Simulation summary

molybdenum phosphide [No. 187], migration of the Al interstitial
functional: r2SCAN meta-GGA
Bader charge on Al at the saddle point: 1.88 e
local magnetic moment on Al in the transition state: 0.0 Bohr magnetons
V_rel (saddle point): 15.3 Å^3
minimum Al-P distance at the transition state: 2.26 angstrom
minimum Al-Mo distance at the transition state: 2.38 angstrom

diamond cubic silicon [No. 227], Zn_Si–Va_Si complex, net magnetization 1 μB (q = -1), 2 μB (q = -2), metastable geometry for q = -2
functional: r2SCAN meta-GGA
remark: it has rearranged away from the named sites; the spin is unsure; the carrier changes its orbital on the way; one charge would lose its carrier to a band; such barriers missed their lab check, and real ones can be far lower
Marcus barrier for conduction-band electron capture by the -1 charge state: 0.06 eV

wurtzite aluminum nitride [No. 186], N_Al defect, charge -1, spin 1/2, about Cs symmetry, nucleus: Al with 4 N at 1.89 to 1.90 Å, 5.89 Å from the atom with the most spin, mean of 2 alike
functional: HSE06 hybrid DFT
²⁷Al quadrupolar coupling constant: 1.78 MHz
EFG asymmetry parameter η: 0.34
spin density integrated over the atom's Voronoi cell: 0.001 electrons

interstitial H in a non-crystalline In-Ga-Zn mixed oxide (In:Ga:Zn = 3:2:1 by moles of metal), number of atoms: 174, sample index: 4
functional: r2SCAN meta-GGA
remark: a learned potential made the glass; not checked against measurements; the RPA puts such levels lower in energy
charge transition level ε(+1/-1) below the CBM using the lowest-energy site of each charge state (-1 state restricted to the hydride): -1.19 eV

the gas-phase reaction Si2Cl6 + HF → SiFCl3 + SiHCl3
functional: transition-state theory on r2SCAN-D4//PBE0-D3(BJ)
remark: not checked against measurements; the barrier from the reactants' complex may be much higher
log10 of the rate per molecule in s⁻¹ at a co-reactant partial pressure of 100 Pa and 200 °C: -13.9
log10 of the rate per molecule in s⁻¹ at a co-reactant partial pressure of 100 Pa and 300 °C: -10.9
log10 of the rate per molecule in s⁻¹ at a co-reactant partial pressure of 100 Pa and 400 °C: -8.8

low-quartz SiO₂ (0001) surface capped with F at 9.7 atoms per nm², etch step (*O)SiF3 + HF(g) + H2O(g) → *OH + H2O(g) + SiF4(g) (HF breaking the last Si-O back bond, with H2O as the proton's relay; once the site has reacted with 1 HF), 1.44 nm² surface cell
functional: HSE06-D3(BJ)//r2SCAN+rVV10
remark: one edge is a state of the slab's back; the saddle covers only a later part of the step
computed thin-slab band gap including surface states at the transition state: 7.26 eV

a-Si₃N₄ with 4.3 NH₂/nm² and 4.3 NH/nm², reaction [C2H3O2]* + Mo(MeCp)(CO)2(NO) → [C2H3O2]Mo(MeCp)(CO)(NO)* + CO (Mo(MeCp)(CO)2(NO) = dicarbonyl(methylcyclopentadienyl)(nitrosyl)molybdenum) at a full inhibitor layer of acetic acid (bound by AcOH + NH2* → C2H3O2* + NH3; 4.3 per nm²), supercell area 1.16 nm², p_gas = 10 Pa
functional: transition-state theory on ωB97M-V//r2SCAN+rVV10
remark: not checked against measurements; an unconfirmed saddle; its edge-sharing tetrahedra may be unusually reactive; one patch of a glass that a learned potential made; the slab has a lower form; with estimated vibrations
Arrhenius activation energy of the reaction from the adsorbed state at 250 °C: 2.00 eV
lg(k/s⁻¹) for the reaction starting from the adsorbed state, 250 °C: -6.9
base-10 logarithm of the reverse rate coefficient in s⁻¹ at 250 °C: 4.5
log10 of the reactive sticking coefficient at 250 °C: -16.1

single Ti adatom on free-standing pristine monolayer 1H-WSe₂ under 6% biaxial tensile strain
functional: HSE06+rVV10 on r2SCAN+rVV10 geometries
remark: the same calculation in r2SCAN+rVV10 missed its lab check
depth of the deepest binding site below the free-atom energy (positive if bound): 5.07 eV

InGaZnO₄ (amorphous, low density, 5.53 g/cm³), In atom (bonded to 5 O at 2.08 to 2.14 Å), non-defective cell, melt-quench realization 2
functional: r2SCAN with semicore states
remark: such values missed their lab check, which had only other elements; a learned potential made the glass
¹¹⁵In NQCC (C_Q): -221 MHz

the gas-phase dissociative ionization e⁻ + SiI2 → SiI⁺ + I + 2 e⁻
functional: CCSD(T)//ωB97X-D3(BJ)
remark: not checked against measurements
thermodynamic threshold (T = 0 K): 9.93 eV

AlH(CH3)2I adsorbed on Al-terminated Al3Ti(110)
functional: optB88-vdW//rev-vdW-DF2
remark: the same calculation in rev-vdW-DF2 missed its lab check; a bond is so stretched that an adsorbate may be little more than its pieces; some starts fell apart, so it may be short-lived
formation energy relative to Al(s), CH₄(g), HI(g) and H₂(g): -1.50 eV

m-ZrO₂(1̄11) hydroxylated with 4.5 bridging OH nm⁻², reaction O-H* + Ru(chd)(CO)3 → O-Ru(CO)3(chd·H)* (Ru(chd)(CO)3 = tricarbonyl(1,3-cyclohexadiene)ruthenium), 1.33 nm² supercell
functional: r2SCAN+rVV10
dTS(H–C) of the bond formed in the reaction: 1.21 angstrom
dTS(Ru–O) of the bond formed in the reaction: 2.96 angstrom
O–H separation at the saddle point for the bond that breaks: 1.68 angstrom
lower bound on the imaginary frequency along the reaction coordinate at the transition state: 120 cm^-1

reaction [Mn(H₂O)₆]²⁺ + C₂H₆O₇P₂²⁻ ⇌ [Mn(C₂H₆O₇P₂)(H₂O)₄] + 2 H₂O in aqueous solution, ligand, in any protonation state: 1-hydroxyethane-1,1-diphosphonate
functional: ωB97M-V/C-PCM//B3LYP-D4 with no outer waters
remark: the same calculation in ωB97M-V/SMD missed its lab check
log K for binding at 25 °C: 22.3

t-ZrO₂:Mg (P42/nmc) with 3.12% Mg on the cation sublattice and 1.56% charge-compensating V_O on the O sublattice, +2% biaxial strain relative to the polar phase's (111) plane, lowest-energy orientation for this phase, one Zr₃₁MgO₆₃ SQS cell
functional: r2SCAN+rVV10
remark: the tetragonal cell is distorted, and is tetragonal only on average
Born effective charge Z* of Mg (average): 2.25 e
Born effective charge Z* of Zr (average): 5.36 e
Born effective charge Z* of O (average): -2.67 e

amorphous SiO2 between Pt(111) electrodes, O atom (bonded to 1 Si at 1.62 Å and 2 Pt at 2.15 to 2.23 Å; 1.7 Å into the amorphous SiO2 from the electrode's outer plane) in a stack
functional: PBEsol ΔSCF on r2SCAN geometries
remark: atoms' shifts narrowly missed their lab check; one small model of the interface; the stack has a lower, rebuilt form; the oxide's binding energies are probably too high
O 1s binding energy relative to the Fermi level, calibrated to one measured line: 530.06 eV

gas-phase reaction InBr3(PH3) → InBr3 + PH3
functional: ωB97M-V//PBE0-D3(BJ)
remark: this method missed its lab check
bond dissociation enthalpy at 298 K: 59.3 kJ mol⁻¹
reaction free energy at 298 K and 1 bar: 20 kJ mol⁻¹
reaction free energy at 500 K and 1 bar: -9 kJ mol⁻¹
reaction free energy at 700 K and 1 bar: -37 kJ mol⁻¹

zinc-blende GeSi, Mn_Si defect, ordered structure, neutral charge state, 3 unpaired electrons, defect concentration 1×10²⁰ cm⁻³
functional: HSE06 (partly with r2SCAN force constants) + T-matrix and Boltzmann transport
remark: the same calculation in r2SCAN missed its lab check; leaves out scattering by the defect's spin or reorientation; rough, as its electronic state depends on the k-points; the real, disordered material conducts heat much less well
relative reduction in κph (300 K): 77 %
Δ(1/κ) at 300 K: 25 m K/kW

the gas-phase abstraction MoCl4 + CH3 → MoCl3 + CH3Cl
functional: r2SCAN-D4//ωB97X-D3(BJ)
remark: the same calculation in ωB97M-V missed its lab check on transition metals' reaction enthalpies
ΔH of reaction at 298 K: 15.9 kJ mol⁻¹

bare Mo(110), ordered monolayer of the alkyne C10H18 (R-C≡CH → RCC* + ½ H2, R = octyl), 4.77 molecules per nm², 1 per cell
functional: rev-vdW-DF2
remark: not checked against measurements
per-molecule reaction energy ΔEr (from the uncoated surface and gaseous reactant, ΔEr < 0 favorable): -3.96 eV
area-normalized reaction energy with respect to the uncoated substrate and the vapor (negative values favorable): -18.9 eV/nm²
bare-substrate work function: 4.83 eV

gaseous Ta(NtBu)(NEt2), name: (tert-butylimido)(diethylamido)tantalum
functional: ωB97M-V//ωB97X-D3(BJ)
Ta 6s contribution to the orbital from which the electron is removed in vertical ionisation: 57 %
Ta 5d contribution to the orbital from which the electron is removed in vertical ionisation: 33 %
portion of the vertically ionised orbital falling outside the shells occupied in the free atoms: 6 %
RMS radius of the vertically ionized orbital: 1.8 angstrom

O impurity in the Σ = 7 (0001) twist grain boundary of hcp ruthenium, interstitial segregant, 2.26 atoms/nm² of boundary
functional: PBEsol + Landauer transport
remark: the same calculation in r2SCAN missed its lab check on pure metals' clean boundaries; the solute changed the boundary's structure; may not be converged
ΔγGB (specific resistance change from the clean GB): -0.023 fΩ m²
RA product: 0.602 fΩ m²
average electron reflection coefficient: 50.2 %
conductance per area from the Landauer formula: 0.8344 ×10¹⁵ S/m²

titanium adatom on copper (110)
functional: transition-state theory on RPBE with r2SCAN+rVV10's prefactor
remark: the same calculation in r2SCAN+rVV10 missed its lab check on barriers; the adatom is metastable, as it's lower once it enters or rearranges the surface; only a scale, as the barrier is under 3 kT
adatom hop rate per path along the easy diffusion direction at 400 °C: 1.4e+11 s⁻¹

N-site CO substitutional in a freestanding hexagonal BN sheet
functional: rev-vdW-DF2
remark: depends on the cell's size; a lower bound, as the guest's own compounds aren't counted; not checked against measurements
E_f (q = 0), B-rich, μ_C from graphite and μ_O from O₂ gas: 0.48 eV
E_f (q = 0), N-rich, μ_C from graphite and μ_O from O₂ gas: 3.03 eV

4H-silicon carbide, Va_C–Hᵢ complex, 4H polytype, charge -1, C1 symmetry, atom: the defect's H, with 2 Si as neighbours
functional: r2SCAN meta-GGA
Si–H–Si valence angle: 167 °

V_N defect in the interface region of Al₂O₃ on GaN(0001), depth 6.2 Å in GaN, interface 2 = N-polar (0001̄) GaN meeting Al₂O₃, 4 Ga nearest neighbours
functional: HSE06 hybrid DFT
remark: one site in one model; this method missed its lab check
ET,vert(0→-1) − EV(GaN): 3.82 eV
structural relaxation energy after vertical charging, q = 0 to q = -1: 0.71 eV
ET,vert(-1→0) − EV(GaN): 2.33 eV
structural relaxation energy after vertical charging, q = -1 to q = 0: 0.77 eV
configuration-coordinate difference ΔQ between the 0 and -1 charge states: 3.0 amu^½ Å

amorphous HfO₂ with 6.7 OH groups/nm², surface Hf atom (bonded to 7 O, and to F of the adsorbate; 4.4 Å below the adsorbate-free surface's top heavy atom; one of 2 alike) beside reacted ClF3 (split into ClF (with no bond to the surface) and 2 × F (on Hf)), at a coverage of 0.84/nm²
functional: r2SCAN+rVV10
remark: one small patch, and a learned potential made the glass; other products may be lower
min. Hf-O bond distance: 2.00 angstrom
d_max(Hf–O): 2.30 angstrom
bond length between surface Hf and adsorbate F: 2.25 angstrom

non-crystalline Si₄O₅N₂, one HCl molecule, transition state at the bottleneck of one cell, in a ring of 8 Si, 4 N and 4 O atoms, centered 1.86 Å from the nearest atom of the unperturbed glass, shortest contact H–O 2.03 Å
functional: r2SCAN+rVV10
remark: a learned potential made the glass; for the intact gas, which may also react with the glass
highest harmonic eigenfrequency of the guest with the glass immobilised: 2840 cm^-1
2nd highest guest harmonic frequency in the frozen-host approximation: 840 cm^-1
harmonic wavenumber ν̃ of the 3rd highest guest mode in a rigid glass matrix: 480 cm^-1
4th highest harmonic frequency of the guest (host atoms fixed): 300 cm^-1
5th highest harmonic frequency of the guest (host atoms fixed): 270 cm^-1

gaseous Se(OH)
functional: PBE0-D3(BJ)
R(Se-O), central atom-ligand: 1.774 angstrom
IAO charge on the central Se: 0.26 e
Bader charge of the central Se atom: 0.43 e

bare Ru(0001) versus amorphous HfO2 with 6.7 OH per nm², initial uptake of tetrakis(dimethylamido)hafnium after the inhibitor N,N-dimethylaniline (100 Pa; a layer with a one-molecule gap in each cell wherever it stays), precursor at 10 Pa
functional: transition-state theory on r2SCAN+rVV10 (no better than guessing on published processes)
remark: this method missed its lab check on sticking probabilities; first steps on ideal surfaces, not a film's selectivity; one patch of a glass that a learned potential made; this approach missed its lab check on selectivity; uptake on Ru(0001) may be too high
decadic logarithm of the uptake rate ratio r(Ru(0001))/r(HfO₂) at 150 °C: 0.0
decadic logarithm of the uptake rate ratio r(Ru(0001))/r(HfO₂) at 250 °C: 0.0
decadic logarithm of the uptake rate ratio r(Ru(0001))/r(HfO₂) at 350 °C: 0.0

Ir(111) surface carrying 5.2 adsorbed nitrogen atoms per nm², with no termination before adsorption, reaction N(g) → N(surface), 0.76 nm² surface cell
functional: r2SCAN+rVV10
remark: this method missed its lab check
mean energy of reaction for building up this coverage from zero: -4.99 eV

one He atom on free-standing graphene with a six-atom hole (one ring), at the top of the permeation barrier
functional: HSE06-D3(BJ) on r2SCAN+rVV10 geometries
size of the largest atomic moment that opposes the main one (in its PAW sphere): 0.59 μB
size of the largest atomic moment (in its PAW sphere): 0.59 μB

isolated neutral Y–Ru atom pair, lowest state found, head-on (180° c.m. scattering), c.m. energies
functional: scalar-relativistic MP2
remark: not checked against measurements; far from CCSD(T), as second order isn't enough
distance of closest approach at 10 eV: 1.470 angstrom
distance of closest approach at 30 eV: 1.326 angstrom